Compound, Space group, Method, Length of lattice vector a [Å], Lattice parameter b [Å], Cell length c [Å]
intermetallic AuCuSnBi, Pmm2, DFT (PBE), 4.350, 5.482, 7.751